- Ca₂NpF₈ (I4/mmm): r2SCAN meta-GGA calculated minimum vertical gap between the valence and conduction bands 1.76 eV
- Ba₂TiPoO₆ (R3m): HSE06 hybrid DFT atomic volume 14.9 A^3/atom
- Sr₂EuSnS₄ (P2/m): r2SCAN meta-GGA atomic volume 26.6 A^3/atom
- MnGeO₂(OH)₂ (Fdd2): r2SCAN+U crystal density 4.82 g/cm³, E_compound − E_competing phases 48 meV per atom
- SrCaPb (F4̄3m): HSE06 hybrid DFT calculated band gap 1.02 eV
- Ba₉Mn₂O₉ (I4/mmm): r2SCAN meta-GGA formation energy -2.42 eV/atom
- PON (I2₁2₁2₁): HSE06 hybrid DFT calculated minimum vertical gap between the valence and conduction bands 7.25 eV
- NeCs₂SiF₆ (Fm3̄m): r2SCAN0 formation energy -3.17 eV/atom
- MnBi (P6₃/mmc): r2SCAN meta-GGA magnetic moment 2.02 μ_B/atom [expt.: MnBi (NiAs type, low-temperature phase, P63/mmc): saturation moment per atom = 1.92 μB]
- Ca₂(CN₂)Te (C2/m): HSE06 hybrid DFT calculated band gap 2.88 eV
- K2TiF6 (P-3m1): DFT (PBE) crystal density 2.83 g/cm³, E_compound − E_competing phases 13 meV per atom, atomization energy per atom 4.81 eV/atom [expt.: density = 3.012 g/cm³ (trigonal)]
- NaLi₂Ba₃F₉ (P6₃/mmc), compare: mixture: RPBE against the same mixture RPBE formation energy with respect to the mixture of competing phases 57 meV per atom